Computed values

crystal, system, theory, remark, transition level above valence band of Ge (+1/0) [eV], transition level above valence band of Ge (+1/-1) [eV]
interstitial H near the interface of GeO2 on Ge(110), "4.8 Å into the amorphous GeO2 from interface 2, bonded to 1 O at charge +1, bonded to 1 O at charge -1", r2SCAN, "one site in one model; one charge is only metastable; the H stays a proton, with its electrons on the stack's own atoms; its depth differs with its charge; the same calculation in HSE06 missed its lab check", 1.04, 0.63